Calculated properties

At the hybrid DFT (HSE06) level, S substituting for Cl (12-fold site) in Ba2SrCl6 [P-62m] (8.33% S) shows a computed max. energy gap near E_F of 2.675 eV, a computed HOMO-LUMO gap of 1.891 eV and a net magnetic moment of the simulation cell (spin only) of 1 μ_B.
At the hybrid DFT (HSE06) level, the V_C⁰ defect (next to 3 Al and 3 Zr) in aluminum hafnium zirconium carbide Al4HfZr2C6 [R-3m, #166] (52 atoms per supercell) shows a density of states within about 0.4 eV of the Fermi energy of 0.117 states/eV per atom.
According to DFT (r2SCAN), a (001) slab of zirconium niobium carbide Zr4NbC4 [I4/m, #87] (thickness t = 9.3 Å) has a surface energy per unit area of 1.71 J/m^2.
According to DFT (r2SCAN), the Bi_Sb defect (5-fold site) in barium scandium palladium antimonide Ba2ScPd4Sb3 [P-4m2, #115] (16.7% Bi doping) has a lattice parameter a of 4.688 Å, a unit-cell parameter c of 11.14 Å, an average nearest-neighbor distance at the 5-coordinate dopant site of 2.843 Å and a volume change per atom of 1.133 %.